Simulation summary

freestanding Hf0.5Zr0.5O2 membrane with (001) faces and 6 cation layers, derived from the polar oIII polymorph (Pca2_1), polarization along c, Hf and Zr on alternating planes, (1×2) surface cell of 53 Å² with 3 extra F⁻ on the positive side and 3 F on O sites on the negative side by LDA on r²SCAN+rVV10 geometries (remark: not checked against measurements; includes the effect of the field from its faces' net charge; it may have no barrier to the lower form; rough, as the bare film leaves this phase; only metastable) → energy change relative to the clean slab per surface charge pair added, with HF uptake and H2O release (negative if favourable) -2.870 eV
freestanding HfO2 membrane with (011) faces and 8 cation layers, derived from the polar oIII polymorph (Pca2_1), polarization along c, fluorine substituted for oxygen 2:1 on both surfaces, 1 O replaced per surface per 37 Å² cell by LDA on r²SCAN+rVV10 geometries (remark: not checked against measurements; includes the effect of the field from its faces' net charge; it may have no barrier to the lower form; rough, as the bare film leaves this phase; only metastable) → ΔE per O → 2 F exchange vs. the bare slab (HF in, H2O out, negative if favorable) -2.160 eV
freestanding ZrO2 membrane with (111) faces and 3 cation layers, derived from the polar oIII polymorph (Pca2_1), polar c axis, coverage of 4 H2O per 46 Å² on each face by one-shot HSE06 on r²SCAN+rVV10 orbitals and geometries (remark: the same calculation in r2SCAN+rVV10 missed its lab check; includes the effect of the field from its faces' net charge) → mean H2O uptake energy per molecule, relative to the adsorbate-free film (negative if downhill) -0.969 eV